Computed values

* Ti3Co2Al3 (P-62m), neutral Ti-on-Co antisite, 24-atom cell: DFT (r2SCAN) mean outward shift of the defect site's first shell of neighbours 0.064 Å, largest shift of a host atom 0.085 Å
* PtCo3La2As4 (P-4m2), neutral La-on-Co antisite (4-fold site), 30-atom simulation cell: DFT (PBEsol) mean outward shift of the defect site's first shell of neighbours 0.312 Å, largest shift of a host atom 0.315 Å